Computed values

monoclinic HfO2 [P21/c, monoclinic], N_{O}-S_{O} pair, charge 0, spin 1/2, on the O site with 4 Hf at a mean 2.20 Å and the O site with 3 Hf at a mean 2.08 Å, about C1 symmetry, nucleus: Hf with 6 O at 2.04 to 2.25 Å and 1 N at 2.33 Å, 2.33 Å from the atom with the most spin by PBEsol on HSE06 geometries (remark: this charge is never the stable one; the isotropic part lacks core polarization) => ¹⁷⁷Hf Fermi contact hyperfine interaction 46.3 MHz, ¹⁷⁷Hf dipolar HFC A_dip (A∥ = A_iso + 2A_dip) 7.40 MHz
amorphous SiO2 with 4.1 OH per nm², etch step (*O)2Si(OH)2 + H2O(g) + H2O(g) → (*O)Si(OH)3 + *OH + H2O(g) (H2O breaking the Si-O back bond, with a second H2O as the proton's relay), at a site where one Si atom starts bonded to O at 1.60, O at 1.63, O at 1.64, O at 1.64 Å, 1.45 nm² cell by r²SCAN+rVV10 (remark: this method missed its lab check on barriers; a higher saddle may lie on the way; one patch of a glass that a learned potential made; one site of one small amorphous model; the surface is metastable, as it has a lower form) => reverse barrier height referenced to the adsorbed products 0.73 eV